DFT results

When ordered In0.5Al0.5BO3 in C2, No. 5 is calculated with r²SCAN, the bulk modulus K is 191 GPa.
We ran r²SCAN on AlNaO8Se2 in C2/m, No. 12 and found that its bulk modulus K is 47 GPa.
When CoO(OH) in Pnma is calculated with r2SCAN+rVV10, the bulk modulus K is 177 GPa.
We ran r²SCAN on AlMn3Zr2 in R-3m, No. 166 and found that its bulk modulus K is 89 GPa.
We ran r2SCAN+rVV10 on RbLa2C6O6N6Cl in P63/m and found that its bulk modulus K is 64 GPa.
When ordered Na0.5Li1.5HgO2 in C222, No. 21 is calculated with r²SCAN, the bulk modulus K is 48 GPa.
When Fe2MoO6 in P21/c, No. 14 is calculated with r2SCAN+U, the bulk modulus K is 97 GPa.
When Cr2SSe2 in Pna21, No. 33 is calculated with r2SCAN+rVV10, the bulk modulus K is 97 GPa.